In experiments on CaFeSi2O6 (C2/c), the bulk modulus is 120 GPa (hedenbergite, single crystal, 298 K, adiabatic). We ran PBE0, Reuss's bound, as under hydrostatic pressure on clinopyroxene CaFeSi2O6 and found that its bulk modulus is 101 GPa.
We ran LAK on γ′-Ni3Al [No. 221] and found that its volume is 11.5 Å³/atom.
When ThCr2Si2-type BaPd2As2 [I4/mmm] is calculated with B3LYP, the formation energy is -0.80 eV/atom.
We ran r2SCANh on BaTi4O9 [No. 59] and found that its computed least direct gap is 4.41 eV.